| Compound | System | Theory | Remark | Result |
|---|---|---|---|---|
| the 180° domain wall on (10-10) in wurtzite BN | the zigzag inversion boundary IDB*, at +4% biaxial strain across the polar axis | r2SCAN | not checked against measurements | wall energy 677.2 mJ/m²; Peierls barrier of the domain wall per unit area 1563.5 mJ/m²; polarisation change across the domain wall 402.9 μC/cm2 |
| the 180° domain wall on (21-30) in wurtzite GaN | an IDB* with a kink every 2½ cells, whose step moves those kinks, at +2% biaxial strain across the polar axis | r2SCAN | not checked against measurements | wall energy 324.6 mJ/m²; Peierls barrier of the domain wall per unit area 180.1 mJ/m²; polarisation change across the domain wall 252.7 μC/cm2 |
| (11$\bar{2}$0) 180° domain wall in wurtzite AlN | armchair inversion domain boundary, -1% biaxial strain perpendicular to the c axis | PBEsol | not checked against measurements | wall energy 310.6 mJ/m²; Peierls barrier of the domain wall per unit area 310.3 mJ/m²; polarisation change across the domain wall 277.3 μC/cm2 |
| (010)-oriented 180° domain boundary in polar orthorhombic HfO$_2$, space group Pca2_1 | with the tetragonal pattern reversed and the polar layers shifted by half a cell, at +1% biaxial strain across the polar axis | LDA on r2SCAN+rVV10 geometries | not checked against measurements | wall energy 417.6 mJ/m²; barrier for the whole wall to move one step, with oxygen staying in its cation tetrahedron 298.0 mJ/m² |
| (010)-oriented 180° domain boundary in polar orthorhombic Zr$_{0.982}$Si$_{0.018}$O$_2$, space group Pca2_1 | tetragonal pattern in antiphase across the wall, in-register polar layers, local Pbca (space group 61) arrangement, 168-site random-alloy model, one configuration only | PBEsol on r2SCAN+rVV10 geometries | not checked against measurements | wall energy -14 mJ/m² |
| (10$\bar{1}$0) 180° domain wall in wurtzite Al$_{0.750}$Y$_{0.250}$N | IDB* boundary (zigzag), random-alloy model with 216 sites, one configuration only | PBEsol on r2SCAN+rVV10 geometries | not checked against measurements | wall energy 107 mJ/m²; average activation energy per unit wall area for moving a flat domain wall by one step 371 mJ/m² |
| the 180° domain wall on (11-20) in wurtzite LiI | the armchair inversion boundary, at +3% biaxial strain across the polar axis | r2SCAN+rVV10 | not checked against measurements | wall energy 22.9 mJ/m²; Peierls barrier of the domain wall per unit area 22.1 mJ/m²; electric field at which the barrier to whole-wall motion vanishes at 0 K 11 MV/cm; polarisation change across the domain wall 39.7 μC/cm2 |
| (21$\bar{3}$0) 180° domain wall in wurtzite Al$_{0.167}$Ga$_{0.833}$N | IDB* structure, kink-kink separation 2.5 cells, kink-mediated wall motion using the existing kinks, one random occupation of 216 sites | r2SCAN on r2SCAN+rVV10 geometries | not checked against measurements | wall energy 372 mJ/m² |
| (10$\bar{1}$0) 180° domain wall in wurtzite Al$_{0.833}$Sc$_{0.083}$Ga$_{0.083}$N | IDB* boundary (zigzag), random-alloy model with 216 sites, one configuration only | PBEsol on r2SCAN+rVV10 geometries | not checked against measurements | wall energy 230 mJ/m²; average activation energy per unit wall area for moving a flat domain wall by one step 478 mJ/m² |
| (100)-oriented 180° domain boundary in polar orthorhombic ZrO$_2$, space group Pca2_1 | tetragonal mode keeps its sign, polar-layer registry maintained, lattice strain of 0% in a and -3% in b, normal to the polar direction | HSE06 on r2SCAN+rVV10 geometries | not checked against measurements | wall energy 250.1 mJ/m²; barrier for the whole wall to move one step, with oxygen staying in its cation tetrahedron 74.1 mJ/m² |
| (10$\bar{1}$0) 180° domain wall in wurtzite Al$_{0.667}$Zn$_{0.167}$Ti$_{0.167}$N | IDB* boundary (zigzag), random-alloy model with 216 sites, one configuration only | PBEsol on r2SCAN+rVV10 geometries | not checked against measurements | wall energy 191 mJ/m²; average activation energy per unit wall area for moving a flat domain wall by one step 345 mJ/m² |
| (010)-oriented 180° domain boundary in polar orthorhombic Hf$_{0.5}$Zr$_{0.5}$O$_2$, space group Pca2_1 | with the tetragonal pattern reversed and the polar layers in register, which is locally Pbca, cations ordered in planes that alternate along a | r2SCAN+rVV10 | not checked against measurements | wall energy -30.5 mJ/m²; barrier for the whole wall to move one step, with oxygen staying in its cation tetrahedron 562.1 mJ/m²; threshold field E$_{th}$ for barrierless rigid DW displacement at 0 K, O ions remaining in their cation tetrahedra 37 MV/cm; polarisation jump ΔP across the wall, oxygen not leaving its cation tetrahedron 108.0 μC/cm2; excess length normal to the domain wall -3 pm |
| (10$\bar{1}$0) 180° domain wall in wurtzite InN | (10-10) inversion domain boundary, IDB* structure, ε$_{xx}$ = ε$_{yy}$ = -4% with z ∥ c | LDA on r2SCAN+rVV10 geometries | not checked against measurements; one structure has almost no gap | wall energy 278.6 mJ/m²; Peierls barrier of the domain wall per unit area 600.7 mJ/m² |
| (31$\bar{4}$0) 180° domain wall in wurtzite SiC | IDB* wall with one kink per 3.5 unit cells, moving by kink propagation, -2% biaxial strain in the basal plane | HSE06 on r2SCAN+rVV10 geometries | not checked against measurements | wall energy 589.7 mJ/m²; Peierls barrier of the domain wall per unit area 317.9 mJ/m² |
| (11$\bar{2}$0) 180° domain wall in wurtzite Zn$_{0.833}$Cd$_{0.167}$O | armchair IDB, one random alloy configuration, 240 sites | PBEsol on r2SCAN+rVV10 geometries | not checked against measurements | wall energy 170 mJ/m²; average activation energy per unit wall area for moving a flat domain wall by one step 129 mJ/m² |
| (21$\bar{3}$0) 180° domain wall in wurtzite Ga$_{0.685}$Sc$_{0.315}$N | IDB* structure, kink-kink separation 2.5 cells, kink-mediated wall motion using the existing kinks, one random occupation of 216 sites | HSE06 on r2SCAN+rVV10 geometries | not checked against measurements | wall energy 234 mJ/m² |
| (10$\bar{1}$0) 180° domain wall in wurtzite Al$_{0.583}$Ga$_{0.417}$N | IDB* boundary (zigzag), random-alloy model with 216 sites, one configuration only | HSE06 on r2SCAN+rVV10 geometries | not checked against measurements | wall energy 286 mJ/m²; average activation energy per unit wall area for moving a flat domain wall by one step 565 mJ/m² |
| the 180° domain wall on (21-30) in wurtzite ZnS | an IDB* with a kink every 2½ cells, whose step moves those kinks, at +4% biaxial strain across the polar axis | PBEsol | not checked against measurements | wall energy 123.9 mJ/m²; Peierls barrier of the domain wall per unit area 70.6 mJ/m²; polarisation change across the domain wall 117.5 μC/cm2 |
| (21$\bar{3}$0) 180° domain wall in wurtzite BeO | IDB* wall with one kink per 2.5 unit cells, moving by kink propagation, -4% biaxial strain in the basal plane | HSE06 on r2SCAN+rVV10 geometries | not checked against measurements | wall energy 278.8 mJ/m²; Peierls barrier of the domain wall per unit area 253.9 mJ/m² |
| the 180° domain wall on (10-10) in R3c LiNbO3 | the X wall | HSE06 on r2SCAN+rVV10 geometries | not checked against measurements; the cell's two walls differ | wall energy 200.8 mJ/m²; Peierls barrier of the domain wall per unit area 19.0 mJ/m² |
| (10$\bar{1}$0) 180° domain wall in wurtzite Al$_{0.583}$Mg$_{0.278}$Ta$_{0.139}$N | IDB* boundary (zigzag), random-alloy model with 216 sites, one configuration only | PBEsol on r2SCAN+rVV10 geometries | not checked against measurements; the walls aren't all flat | wall energy 171 mJ/m²; average activation energy per unit wall area for moving a flat domain wall by one step 248 mJ/m² |
| (10$\bar{1}$0) 180° domain wall in wurtzite Al$_{0.833}$Sc$_{0.083}$Y$_{0.083}$N | IDB* boundary (zigzag), random-alloy model with 216 sites, one configuration only | HSE06 on r2SCAN+rVV10 geometries | not checked against measurements | wall energy 185 mJ/m²; average activation energy per unit wall area for moving a flat domain wall by one step 485 mJ/m² |
| (010)-oriented 180° domain boundary in polar orthorhombic Hf$_{0.917}$La$_{0.042}$Ta$_{0.042}$O$_2$, space group Pca2_1 | tetragonal mode unchanged in sign across the wall, no offset between polar layers, one random occupation of a 216-site cell | r2SCAN on r2SCAN+rVV10 geometries | not checked against measurements; a layer may have turned towards the monoclinic phase | wall energy 312 mJ/m² |
| (10$\bar{1}$0) 180° domain wall in wurtzite MgTe | IDB*-type zigzag inversion domain boundary | LDA on r2SCAN+rVV10 geometries | not checked against measurements | wall energy 71.1 mJ/m²; Peierls barrier of the domain wall per unit area 158.4 mJ/m² |
| the 180° domain wall on (31-40) in wurtzite CuI | an IDB* with a kink every 3½ cells, whose step moves those kinks, at +3% biaxial strain across the polar axis | r2SCAN+rVV10 | not checked against measurements | wall energy 40 mJ/m²; Peierls barrier of the domain wall per unit area 27.4 mJ/m²; electric field at which the barrier to whole-wall motion vanishes at 0 K 22 MV/cm; polarisation change across the domain wall 49.4 μC/cm2 |
| (10$\bar{1}$0) 180° domain wall in wurtzite Al$_{0.917}$Yb$_{0.083}$N | IDB* boundary (zigzag), random-alloy model with 216 sites, one configuration only | HSE06 on r2SCAN+rVV10 geometries | not checked against measurements | wall energy 190 mJ/m²; average activation energy per unit wall area for moving a flat domain wall by one step 524 mJ/m² |
| (11$\bar{2}$0) 180° domain wall in wurtzite Al$_{0.833}$Sc$_{0.083}$Ga$_{0.083}$N | armchair IDB, one random alloy configuration, 240 sites | PBEsol on r2SCAN+rVV10 geometries | not checked against measurements | wall energy 271 mJ/m²; average activation energy per unit wall area for moving a flat domain wall by one step 267 mJ/m² |
| (21$\bar{3}$0) 180° domain wall in wurtzite ZnSe | IDB* wall with one kink per 2.5 unit cells, moving by kink propagation, -3% biaxial strain in the basal plane | r2SCAN+rVV10 | not checked against measurements | wall energy 218.1 mJ/m²; Peierls barrier of the domain wall per unit area 98.3 mJ/m²; electric field at which the barrier to whole-wall motion vanishes at 0 K 27 MV/cm; polarisation change across the domain wall 126.1 μC/cm2 |
| 180° DW parallel to (10$\bar{1}$0) in R3c LiTaO$_3$ | X wall, -3% biaxial strain in the (0001) plane | r2SCAN | not checked against measurements | wall energy 115.7 mJ/m²; Peierls barrier of the domain wall per unit area 27.8 mJ/m²; polarisation change across the domain wall 137.3 μC/cm2 |
| (11$\bar{2}$0) 180° domain wall in wurtzite Al$_{0.667}$Y$_{0.333}$N | armchair IDB, one random alloy configuration, 240 sites | r2SCAN+rVV10 | not checked against measurements | wall energy 210 mJ/m²; average activation energy per unit wall area for moving a flat domain wall by one step 171 mJ/m² |
| (21$\bar{3}$0) 180° domain wall in wurtzite Al$_{0.704}$Sc$_{0.296}$N | IDB* structure, kink-kink separation 2.5 cells, kink-mediated wall motion using the existing kinks, one random occupation of 216 sites | HSE06 on r2SCAN+rVV10 geometries | not checked against measurements | wall energy 220 mJ/m² |
| (10$\bar{1}$0) 180° domain wall in wurtzite ZnO | (10-10) inversion domain boundary, IDB* structure, ε$_{xx}$ = ε$_{yy}$ = -2% with z ∥ c | r2SCAN+rVV10 | not checked against measurements | wall energy 211.5 mJ/m²; Peierls barrier of the domain wall per unit area 315.5 mJ/m²; electric field at which the barrier to whole-wall motion vanishes at 0 K 22 MV/cm; polarisation change across the domain wall 188.6 μC/cm2 |